DFT-LDA predicts that orthorhombic ScSn2Ge (Cmcm) (remark: doubtful: it includes the strain energy of another functional's geometry) has a formation energy per atom of -0.32 eV/atom.

PET-OMat-S (machine-learned potential) gives Cd3HgSe2S2 (Amm2) a formation energy per atom of -0.51 eV/atom.

r2SCAN meta-GGA predicts that triclinic Ba4In2TeSe7 (P1) has a formation energy per atom of -1.58 eV/atom.

r2SCAN meta-GGA gives orthorhombic BaCaHgBi2 (Cmc2_1) a formation energy per atom of -0.86 eV/atom.

MACE-MPA-0 (machine-learned potential) gives orthorhombic RbMgAuTe2 (Cmme) a formation energy per atom of -0.78 eV/atom.

DFT (PBEsol) gives triclinic Sr3Zn3Ga (P-1) a formation energy per atom of -0.25 eV/atom.

HSE06 hybrid DFT predicts that tetragonal MgBePb2As4 (I-4) has a formation energy per atom of -0.15 eV/atom.

DFT (PBEsol) predicts that SnPbCd8Se2Te8 (Cmmm) has a formation energy per atom of -0.31 eV/atom.

r2SCAN meta-GGA predicts that monoclinic KFeAgF6 (C2) has a formation energy per atom of -2.28 eV/atom.

DFT (PBEsol) gives hexagonal Y3NiPtAg3 (P-62c) a formation energy per atom of -0.54 eV/atom.

HSE06 hybrid DFT gives orthorhombic Mg2Zn6Se3STe4 (Fmm2) a formation energy per atom of -0.84 eV/atom.

DFT-LDA predicts that tetragonal Ni5SnSe2 (I4/mmm) has a formation energy per atom of -0.31 eV/atom.

DFT (PBEsol) predicts that Mg3ZnW4N8 (C2/m) has a formation energy per atom of -0.92 eV/atom.

r2SCAN+D3(BJ)-ATM gives tetragonal Rb2CdF2Cl2 (I4/mmm) a formation energy per atom of -2.41 eV/atom.

r2SCAN+SOC gives tetragonal Ta3Nb4CN6 (I4mm) a formation energy per atom of -1.06 eV/atom.

DFT-LDA predicts that ScV2B6 (P6/mmm) (remark: doubtful: it includes the strain energy of another functional's geometry) has a formation energy per atom of -0.86 eV/atom.

DFT (PBEsol) predicts that orthorhombic SrMg2Ag (Cmcm) has a formation energy per atom of -0.22 eV/atom.

PET-OMat-S (machine-learned potential) predicts that cubic ZnCr2Se4 (Fd-3m) has a formation energy per atom of -0.60 eV/atom.

AM05 gives monoclinic SrCaMnBiO6 (Cm) (remark: doubtful: it includes the strain energy of another functional's geometry) a formation energy per atom of -2.02 eV/atom.

DFT (PBEsol) predicts that cubic TaV3Mo2Os2 (Pn-3m) has a formation energy per atom of -0.29 eV/atom.

DFT (PBEsol) gives Sr2Cu3Al6 (P-62m) a formation energy per atom of -0.22 eV/atom.

HSE06 hybrid DFT predicts that tetragonal Ca3PClI2 (P4/mmm) has a formation energy per atom of -1.74 eV/atom.

TM gives trigonal PtPd3Te8 (P-3m1) (remark: doubtful: it includes the strain energy of another functional's geometry) a formation energy per atom of -0.34 eV/atom.

DFT (PBEsol) gives orthorhombic Hf6Co4Si3Ge3 (Amm2) a formation energy per atom of -0.81 eV/atom.